* zinc blende AlN with Ca on 12.5% of the cation sites and Si on 12.5% of the cation sites, stress-free, one quasi-random Al36Ca6Si6N48 cell: LDA (remark: not checked against measurements) energy referenced to the wurtzite polymorph 26.5 meV per formula unit
* coincidence interface of NiAl(110) with N-terminated wurtzite AlN(000-1), 8:11 coincidence cell, rotation angle 12.4°, AlN strained by 3.7% and -2.7%: r²SCAN (remark: this method missed its lab check; an idealized interface; the partner is strained, as a thick film wouldn't be; a lower structure may exist; depends a little on the partner's thickness) adhesion work 3.44 J/m^2
* formation of [Si(C9H6NO)(OH)3] and H2O from [Si(OH)4] and C9H7NO in aqueous solution, ligand, in any protonation state: 8-hydroxyquinolinate: ωB97M-V/SMD//B3LYP-D4 with 12 explicit outer waters plus a DLPNO-CCSD(T) correction found without them (remark: not checked against measurements, and ωB97M-V/SMD's mean absolute error on binding constants is 1.8 log units) common logarithm of the reaction equilibrium constant at 25 °C -2.1
* N on O's site in amorphous In-Ga-Zn oxide (In:Ga:Zn = 5:1:6), charge 0, with N bonded to Zn at 2.00 Å, In at 2.09 Å, Zn at 2.10 Å, In at 2.36 Å: r²SCAN (remark: a learned potential made the glass) AIM charge q(N) of that atom -1.13 e
* Si27C18O45H54 model of organosilicate glass (SiCOH) with a methyl-to-silicon ratio of 2:3, reaction Si-O + HBr → Si-Br + H-O of one molecule with one Si-O bond, scission of a representative 1.62 Å bond, with 4 O around the attacked silicon and 2 Si subtending 139° at the leaving oxygen: PBE0-D3(BJ) on r2SCAN+rVV10 geometries (remark: the glass is a bond-switching model) calculated E_LUMO − E_HOMO at Γ for the starting cell without the molecule 7.97 eV, calculated Γ-point electronic gap of the cell in the initial state (molecule in place, not yet reacted) 7.55 eV, calculated Eg(Γ) at the transition state 6.61 eV, calculated Γ–Γ gap of the periodic cell in the product configuration 7.79 eV
* Mo2N (dimolybdenum nitride) (I4_1/amd), random substitution of molybdenum by aluminum, 18% of Mo sites, equivalent to 12.0 per 100 total lattice sites: PBEsol (remark: the perfect host distorts too; even the perfect host changes shape in PBEsol, so it may not keep this structure) N(EF) 0.48 states/(eV atom)
* asymmetric 90° grain boundary (1 -1 0)/(0 0 -1) in D023 Al3Zr: LAK + Landauer transport (remark: the same calculation in r2SCAN missed its lab check on pure metals' clean boundaries; a form of nearly equal energy has another resistance) specific resistance 3.67 fΩ m², ⟨R⟩ for electrons impinging from the (1 -1 0) grain 64.1 %, ⟨R⟩ for electrons impinging from the (0 0 -1) grain 48.0 %, Landauer G/A 0.1527 ×10¹⁵ S/m²
* a bilayer of MoSSe (Se-Mo-S from the bottom) on MoSe2 in AbA CbC stacking, sites lettered from the bottom, anions in capitals, strained to a common lattice: rev-vdW-DF2 (remark: not checked against measurements) valence-band maximum (VBM) vs. vacuum above the slab -6.086 eV, CBM energy referenced to the top-surface vacuum level -4.838 eV
* amorphous In-Ga-O with In:Ga = 1:2, O atom (bonded to 2 In and 2 Ga; to 2 In and 1 Ga without the defect; 3.99 Å from the defect) at an O vacancy holding two H (charge +2; as one H on metal and a hydroxyl; the missing O was bonded to 1 In and 2 Ga; nearest metals Ga at 1.8 Å, In at 2.1 Å, Ga at 2.2 Å, In at 3.3 Å and Ga at 3.6 Å): LAK on r2SCAN geometries (remark: such values missed their lab check; a learned potential made the glass; the structure isn't a minimum in HSE06) oxygen-17 quadrupolar coupling C_Q 2.96 MHz
* the gas-phase dissociative electron attachment e⁻ + Ru(Me-amd)(CO) → Ru(Me-amd)⁻ + CO, Me-amd: N,N'-dimethylacetamidinato: B2GP-PLYP-D3(BJ)//ωB97X-D3(BJ) (remark: not checked against measurements) thermochemical threshold Eth(0 K) 2.29 eV
* breakdown of Si(CH3)(OH) already adsorbed on ruthenium (0001) into SiCH3* and OH*: optB88-vdW//rev-vdW-DF2 (remark: not checked against measurements) energy change of the surface reaction, each species adsorbed on its own 0.23 eV
* amorphous gallium zinc oxide (Ga:Zn = 1:2) with self-trapped holes forming a peroxide defect of charge +2, no more than a few Å from an O site at the VB top that originally had one Ga–O bond of 1.82 Å and Zn–O bonds of 1.90 and 1.92 Å, Fermi level at Ec, defect-free film taken as zero: HISS (remark: a learned potential made the glass; not checked against measurements, and a related check on crystals missed; one site in one model) charged-state formation energy (q = +2) 4.79 eV
* amorphous In-Zn-O with In:Zn = 5:1, O atom (bonded to 3 In and 1 Zn; 3.21 Å from the defect) at an O vacancy holding one H (charge +1; as H on metal; the missing O was bonded to 4 In and 1 Zn; nearest metals Zn at 1.9 Å, In at 2.4 Å, In at 2.6 Å, In at 2.8 Å and In at 2.8 Å): HSE06 on r2SCAN geometries (remark: such values missed their lab check; a learned potential made the glass) oxygen-17 quadrupolar coupling C_Q -2.85 MHz
* TiSi (titanium monosilicide) (Pnma), random distribution of interstitial oxygen, 3.1 defects per 100 lattice sites: r2SCAN on PBEsol geometries N(EF) 0.31 states/(eV atom)
* a-In–Ga–Zn–O with cation ratio In:Ga:Zn = 3:2:1, Ga atom (bonded to 4 O at 1.81 to 1.88 Å) (the higher in coupling of 2 such), quenched sample no. 2, free of defects: LAK on r2SCAN geometries (remark: such values missed their lab check; a learned potential made the glass) quadrupole interaction constant C_Q of the ⁷¹Ga nucleus 27.9 MHz
* Mn on the Al site at the Σ3 (112)[1-10] symmetric tilt grain boundary of CsCl-type NiAl, solute concentration per unit boundary area: 2.49 nm⁻²: PBEsol + Landauer transport (remark: the same calculation in r2SCAN missed its lab check on pure metals' clean boundaries; the functionals differ widely on the added resistance; what a magnetic solute adds depends strongly on the functional; may not be converged) spin-up areal resistance 0.635 fΩ m², AR_↓ 1.05 fΩ m²
* one Ag atom on free-standing graphene with a six-atom hole (one ring) whose 6 rim atoms are replaced by O: RPBE on r2SCAN+rVV10 geometries (remark: not checked against measurements) through-plane migration barrier across the sheet from the landing site 0.36 eV
* H-covered 4H-SiC(0001), band of the bend of SiH bonded to three C (2 modes per cell) at the reacting site before the step SiH3(g) + H* → SiH4(g) (at a surface Si atom), in-plane cell area of 1.0 nm²: PBEsol (remark: not checked against measurements; less sure, as it couples to atoms that were held) infrared intensity per cell for polarization perpendicular to the surface 0.0 km/mol
* magnesium- and tin-codoped wurtzite GaN, with 4.17% and 4.17% of cation sites occupied, respectively, cell and ions relaxed to zero stress, single Ga44Mg2Sn2N48 SQS cell: PBEsol (remark: not checked against measurements) √(C33^D/ρ) 7.81 km/s
* α-cristobalite SiO2(101) with 4.9 single silanols per nm², band of the antisymmetric C-H stretch of CH3 bonded to N (the higher in wavenumber of 2 such; 6 modes per cell) at the reacting site after the step O-H* + SiMe2(NMe2)2 → O-SiMe(NMe2)2* + CH4, 1.6 nm² cell: rev-vdW-DF2 (remark: not checked against measurements; the product may have lower forms) infrared intensity per cell for polarization perpendicular to the surface 26 km/mol
* rearranged form of amorphous Al2O3 with OH, after replacing 0.9 OH per nm² by F, reaction OH(surface) + HF(g) → F(surface) + H2O(g), 1.11 nm² cell: HSE06//r2SCAN+rVV10 (remark: not checked against measurements; one patch of a glass that a learned potential made) average ΔE of reaction over the coverage range from zero to the present coverage -0.61 eV
* beta-Si3N4 (0001) with 6.0 OH and 6.0 NH groups per nm², dicarbonyl(cyclopentadienyl)(ethyl)ruthenium adsorbed, A = 1.50 nm² per cell: HSE06-D3(BJ)//r2SCAN+rVV10 (remark: not checked against measurements; the slab has a lower form) molecular ΔE_ads (negative for binding) -0.71 eV
* two-atom system of uncharged Ga and Nb in free space, lowest-lying state found, measured from the free-atom dissociation limit: scalar-relativistic LDA (remark: not checked against measurements) V(r = 0.7 Å) 590.5 eV, V(r = 0.8 Å) 348.7 eV, V(r = 0.9 Å) 216.4 eV, V(r = 1 Å) 137.8 eV, V(r = 1.1 Å) 88.35 eV, V(r = 1.2 Å) 56.68 eV
* the gas-phase dissociative ionization e⁻ + ZrF2(NMe2)2 → ZrF2(NMe2)⁺ + NMe2 + 2 e⁻: ωB97M-V//ωB97X-D3(BJ) (remark: not checked against measurements) thermochemical threshold Eth(0 K) 10.40 eV
* the gas-phase reaction Cu(mmp)2 → Cu(mmp) + mmp, mmp: 1-methoxy-2-methyl-2-propoxo: a collision-limit estimate on ωB97M-V//PBE0-D3(BJ) (remark: not checked against measurements) upper-bound log10 k(p→∞) at 200 °C, with k in s⁻¹ -14.8, upper-bound log10 k(p→∞) at 300 °C, with k in s⁻¹ -8.5, upper-bound log10 k(p→∞) at 400 °C, with k in s⁻¹ -4.1
* gaseous Mg(SiH3)2⁺, doublet, cation of: bis(silyl)magnesium: ωB97X-D3(BJ) q_Hirshfeld(Mg) 0.60 e, Hirshfeld charge on each silyl ligand 0.20 e, Mg Hirshfeld spin population 0.11, Hirshfeld spin population on each silyl ligand 0.44
* tetragonal zirconia, ruthenium interstitial defect (Ru_i), chemical potentials referenced to the elemental phases: rev-vdW-DF2 with HSE06 band edges (remark: a lower state may be missing; not checked against measurements) formation energy (EF = Eg/2) 3.46 eV, equilibrium charge state for a mid-gap Fermi level 2 e
* interstitial F in amorphous In-Zn oxide (In:Zn = 1:1), at a site where it rests at charge -1 as a fluoride ion, with F bonded to Zn at 2.04 Å, In at 2.10 Å, Zn at 2.11 Å, Fermi level at the conduction band minimum, against ½F2: DD-PBE0 (remark: a learned potential made the glass; not checked against measurements; one site in one model) charged-state formation energy (q = -1) -3.50 eV
* wurtzite AlN with Zn on 8.33% of the cation sites and Zr on 8.33% of the cation sites, stress-free, one quasi-random Al40Zn4Zr4N48 cell: LDA (remark: the same calculation in HSE06 missed its lab check) calculated band gap (counting any defect levels) 2.32 eV
* a-In–Ga–Zn–O with cation ratio In:Ga:Zn = 1:3:6, O atom (bonded to 2 Ga and 1 Zn; 3.43 Å from the defect) at an O vacancy holding one H (charge +1; as H on metal; the missing O was bonded to 1 Ga and 3 Zn; nearest metals Zn at 1.7 Å, Zn at 1.9 Å, Zn at 2.2 Å, Ga at 2.9 Å and Zn at 2.9 Å): LAK on r2SCAN geometries (remark: such values missed their lab check; a learned potential made the glass) oxygen-17 quadrupolar coupling C_Q 4.17 MHz
* 1L-MoSe2 on polar 1L-CuBiP2Se6, 2×2 top layer, 1×1 polar bottom layer strained to fit, its intrinsic dipole pointing to MoSe2 above its Cu side: HSE06 on r2SCAN+rVV10 geometries (remark: not checked against measurements) E_VBM(MoSe2) − E_vac(below the polar layer) -6.018 eV, CBM of MoSe2 relative to the CBM of the polar layer 0.001 eV, E_CBM(MoSe2) − E_vac(below the polar layer) -4.091 eV
* the gas-phase dissociative electron attachment e⁻ + GaMe2(SiH3) → GaMe2⁻ + SiH3: r2SCAN-D4//ωB97X-D3(BJ) (remark: not checked against measurements) thermochemical threshold Eth(0 K) 1.89 eV